Q: What does PBEsol + spin-orbit coupling + Landauer transport give for the N-terminated rock-salt TaN(111) / fcc Cu(111) junction (listed from the bottom up, matched at 9:13 surface cells, strained by up to 1.2%, each crystal's close-packed rows turned from the last one's by 14°) (remark: the same calculation in r2SCAN missed its lab check on sharp joins of pure metals; an idealized interface)?
A: The RA product is 2.13 fΩ m², the average electron backscattering probability at the interface for incidence from the lower TaN is 78.4 %, the average electron reflection coefficient, incident from the top Cu is 68.9 % and the Landauer–Büttiker conductance per unit area is 0.3456 ×10¹⁵ S/m².

Task: estimate the LAK + Landauer transport result for the Σ53 (720)[001] symmetric tilt grain boundary in fcc Cu (remark: the same calculation in r2SCAN missed its lab check).
Answer: RA product 0.143 fΩ m², mean reflection coefficient for electrons 14.0 % and Landauer–Büttiker conductance per unit area 0.9770 ×10¹⁵ S/m²

Q: What does r²SCAN + Landauer transport give for the CsCl-type IrAl(110)/7.9 C atoms per nm²/CsCl-type IrAl(110) junction (listed from the bottom up, close-packed rows parallel) (remark: this method missed its lab check on sharp joins of pure metals; an idealized interface; a lower structure may exist)?
A: The RA product is 6.00 fΩ m², the mean reflection coefficient for electrons is 64.9 % and the Landauer–Büttiker conductance per unit area is 0.1082 ×10¹⁵ S/m².

Task: estimate the LAK + Landauer transport result for Co substituting for Si at the asymmetric 61.9° grain boundary (1 -5 5)/(-7 -1 1) (Σ17) in fluorite CoSi2 (lowest arrangement found, 1.98 antisite atoms per nm²) (remark: the same calculation in r2SCAN missed its lab check on pure metals' clean boundaries; may depend on the cell's size; without spin, though a magnetic state lies lower; may not be converged).
Answer: RA product 3.15 fΩ m², electron reflection coefficient R (mean), (1 $\bar{5}$ 5) side incidence 71.5 %, electron reflection coefficient R (mean), ($\bar{7}$ $\bar{1}$ 1) side incidence 71.1 % and Landauer–Büttiker conductance per unit area 0.2266 ×10¹⁵ S/m²

Q: What does PBEsol + Landauer transport give for the Σ57 (227)[1-10] symmetric tilt grain boundary in fcc Ir (remark: the same calculation in r2SCAN missed its lab check; may include another fault beside the boundary)?
A: The RA product is 0.429 fΩ m², the mean reflection coefficient for electrons is 47.0 % and the Landauer–Büttiker conductance per unit area is 1.095 ×10¹⁵ S/m².

Task: estimate the LAK + Landauer transport result for the fcc Rh(111)/hcp Ti(0001)/fcc Rh(111) junction with 4 atomic layers of Ti (listed from the bottom up, matched at 16:13:16 surface cells, strained by up to 1%, each crystal's close-packed rows turned from the last one's by 14° then 14°, the two leads aligned) (remark: the same calculation in r2SCAN missed its lab check on sharp joins of pure metals; an idealized interface).
Answer: RA product 2.81 fΩ m², mean reflection coefficient for electrons 86.2 % and Landauer–Büttiker conductance per unit area 0.3074 ×10¹⁵ S/m²

Task: estimate the r²SCAN + Landauer transport result for the fcc Cu(111) / MnP-type PdSi(010) junction (listed from the bottom up, matched at 24:4 surface cells, strained by up to 1.4%, each crystal's close-packed rows turned from the last one's by 5°) (remark: this method missed its lab check on sharp joins of pure metals; an idealized interface).
Answer: RA product 1.02 fΩ m², ⟨R⟩ for electrons impinging from the bottom Cu lead 64.0 %, mean backscattering probability for electrons from the upper PdSi 17.6 % and Landauer–Büttiker conductance per unit area 0.4004 ×10¹⁵ S/m²

Task: estimate the r²SCAN + Landauer transport result for the contact between the (111) face of face-centered cubic rhodium and the (0001) face of NbSi$_2$ in the C40 structure (listed from the bottom up, matched at 3:1 surface cells, strained by up to 1.5%, close-packed rows parallel) (remark: this method missed its lab check on sharp joins of pure metals; an idealized interface; it has moments that may be an artifact).
Answer: RA product 2.83 fΩ m², ⟨R⟩ for electrons impinging from the bottom Rh lead 89.7 %, mean backscattering probability for electrons from the upper NbSi$_2$ 36.3 % and Landauer–Büttiker conductance per unit area 0.2230 ×10¹⁵ S/m²

Task: estimate the PBEsol + Landauer transport result for the bcc Nb(110)/fcc Rh(111) interface (listed from the bottom up, matched at 9:11 surface cells, strained by up to 0.3%, each crystal's close-packed rows turned from the last one's by 5°) (remark: the same calculation in r2SCAN missed its lab check; an idealized interface).
Answer: RA product 0.729 fΩ m², ⟨R⟩ for electrons impinging from the bottom Nb lead 56.5 %, average electron reflection coefficient, incident from the top Rh 62.7 % and Landauer–Büttiker conductance per unit area 0.8178 ×10¹⁵ S/m²

Q: What does PBEsol + spin-orbit coupling + Landauer transport give for a rock-salt ZrN(001) barrier layer of 4 atomic planes between fcc Ir(111) leads (listed from the bottom up, matched at 5:3:5 surface cells, strained by up to 1.8%, each crystal's close-packed rows turned from the last one's by 14° then 14°, the two leads aligned) (remark: the same calculation in r2SCAN missed its lab check on sharp joins of pure metals; an idealized interface)?
A: The RA product is 19.7 fΩ m², the mean reflection coefficient for electrons is 97.3 % and the Landauer–Büttiker conductance per unit area is 0.04932 ×10¹⁵ S/m².

Q: What does PBEsol + Landauer transport give for Al substituting for Ni at the asymmetric 52.2° grain boundary (3 -4 0)/(2 -11 10) (Σ75) in CsCl-type NiAl (lowest arrangement found, 1.63 antisite atoms per nm²) (remark: the same calculation in r2SCAN missed its lab check on pure metals' clean boundaries; a lower structure may exist; may not be converged)?
A: The RA product is 0.683 fΩ m², the electron reflection coefficient R (mean), (3 $\bar{4}$ 0) side incidence is 41.2 %, the electron reflection coefficient R (mean), (2 $\bar{1}$1 10) side incidence is 41.6 % and the Landauer–Büttiker conductance per unit area is 0.6059 ×10¹⁵ S/m².

Q: What does r²SCAN + Landauer transport give for the Σ73 (830)[001] symmetric tilt grain boundary in fcc Rh (remark: this method missed its lab check; may not be converged)?
A: The RA product is 0.496 fΩ m², the mean reflection coefficient for electrons is 53.9 % and the Landauer–Büttiker conductance per unit area is 1.086 ×10¹⁵ S/m².

Task: estimate the r²SCAN + Landauer transport result for the C11b MoSi2(110) / 3 atomic planes of Ta-terminated rock-salt TaN(111) / C11b MoSi2(110) junction (listed from the bottom up, matched at 3:7:3 surface cells, strained by up to 3.3%, each crystal's close-packed rows turned from the last one's by 19° then 19°) (remark: this method missed its lab check on sharp joins of pure metals; an idealized interface; sensitive to the cell, as the crystal has few channels).
Answer: RA product 17.6 fΩ m², mean reflection coefficient for electrons 67.3 % and Landauer–Büttiker conductance per unit area 0.03829 ×10¹⁵ S/m²

Q: What does r²SCAN + Landauer transport give for the (11$\bar{2}$2) twin grain boundary in WC-structured TaN (remark: this method missed its lab check on pure metals' clean boundaries; sensitive to the cell, as the crystal has few channels)?
A: The RA product is 46.0 fΩ m², the mean reflection coefficient for electrons is 57.7 % and the Landauer–Büttiker conductance per unit area is 0.01256 ×10¹⁵ S/m².

Task: estimate the r²SCAN + Landauer transport result for the Σ43 (335)[1-10] symmetric tilt grain boundary in CsCl-type RhAl (remark: this method missed its lab check on pure metals' clean boundaries; may not be converged).
Answer: RA product 2.68 fΩ m², mean reflection coefficient for electrons 53.1 % and Landauer–Büttiker conductance per unit area 0.1981 ×10¹⁵ S/m²

Task: estimate the PBEsol + Landauer transport result for the fcc Ir(111) / ~10 Å melt-quenched TaN / fcc Ir(111) junction (the lowest in energy of 3 small samples, listed from the bottom up, close-packed rows parallel, the two leads aligned) (remark: the same calculation in r2SCAN missed its lab check on sharp joins of pure metals; a learned potential made the glass; the film is partly ordered).
Answer: RA product 5.73 fΩ m², mean reflection coefficient for electrons 91.7 % and Landauer–Büttiker conductance per unit area 0.1599 ×10¹⁵ S/m²

Task: estimate the LAK + Landauer transport result for the bcc Ta(110) / hcp Ru(0001) junction (listed from the bottom up, matched at 9:11 surface cells, strained by up to 0.1%, each crystal's close-packed rows turned from the last one's by 5°) (remark: the same calculation in r2SCAN missed its lab check; an idealized interface).
Answer: RA product 0.804 fΩ m², ⟨R⟩ for electrons impinging from the bottom Ta lead 56.3 %, average electron reflection coefficient, incident from the top Ru 58.1 % and Landauer–Büttiker conductance per unit area 0.7110 ×10¹⁵ S/m²

Task: estimate the LAK + Landauer transport result for the bcc W(110) / 2 atomic planes of bcc Ta(110) / bcc W(110) junction (listed from the bottom up, strained by up to 2.7%, close-packed rows parallel) (remark: the same calculation in r2SCAN missed its lab check on sharp joins of pure metals; an idealized interface).
Answer: RA product 1.41 fΩ m², mean reflection coefficient for electrons 48.9 % and Landauer–Büttiker conductance per unit area 0.3471 ×10¹⁵ S/m²

Task: estimate the LAK + Landauer transport result for the C54 TiSi2(001) / 2.6 O atoms per nm² / bcc Mo(110) junction (listed from the bottom up, matched at 4:11 surface cells, strained by up to 2%, each crystal's close-packed rows turned from the last one's by 13°, with a the shortest axis and c the longest) (remark: the same calculation in r2SCAN missed its lab check on sharp joins of pure metals; an idealized interface).
Answer: RA product 2.18 fΩ m², average electron backscattering probability at the interface for incidence from the lower TiSi$_2$ 47.6 %, average electron reflection coefficient, incident from the top Mo 74.5 % and Landauer–Büttiker conductance per unit area 0.2800 ×10¹⁵ S/m²

Task: estimate the PBEsol + Landauer transport result for the (20$\bar{2}$7)[1$\bar{2}$10] symmetric tilt grain boundary of hcp Ru (remark: the same calculation in r2SCAN missed its lab check; a lower structure may exist).
Answer: RA product 0.494 fΩ m², mean reflection coefficient for electrons 46.3 % and Landauer–Büttiker conductance per unit area 0.9381 ×10¹⁵ S/m²

Q: What does LAK + Landauer transport give for the (10-11)[1-210] symmetric tilt grain boundary in hcp Ti (remark: the same calculation in r2SCAN missed its lab check)?
A: The RA product is 1.92 fΩ m², the mean reflection coefficient for electrons is 53.6 % and the Landauer–Büttiker conductance per unit area is 0.2784 ×10¹⁵ S/m².

Q: What does r²SCAN + Landauer transport give for the Pd3Si-terminated Fe2P-type Pd2Si(0001) / 7.4 Cl atoms per nm² / Pd3Si2-terminated Fe2P-type Pd2Si(0001) junction (listed from the bottom up, close-packed rows parallel, the two leads aligned) (remark: this method missed its lab check on sharp joins of pure metals; an idealized interface)?
A: The RA product is 8.09 fΩ m², the mean reflection coefficient for electrons is 79.4 % and the Landauer–Büttiker conductance per unit area is 0.09815 ×10¹⁵ S/m².

Task: estimate the r²SCAN + Landauer transport result for the Σ41 (338)[1-10] symmetric tilt grain boundary in bcc W (remark: this method missed its lab check; may not be converged).
Answer: RA product 1.20 fΩ m², mean reflection coefficient for electrons 50.6 % and Landauer–Büttiker conductance per unit area 0.4216 ×10¹⁵ S/m²

Q: What does r²SCAN + Landauer transport give for the fcc Rh(111) / one sheet of 2H-MoS2 / fcc Rh(111) junction (listed from the bottom up, matched at 4:3:4 surface cells, strained by up to 1.3%, each crystal's close-packed rows turned from the last one's by 30° then 30°, the two leads twinned, taking the sheet's zigzag rows) (remark: this method missed its lab check on sharp joins of pure metals; an idealized interface)?
A: The RA product is 1.82 fΩ m², the mean reflection coefficient for electrons is 80.1 % and the Landauer–Büttiker conductance per unit area is 0.4395 ×10¹⁵ S/m².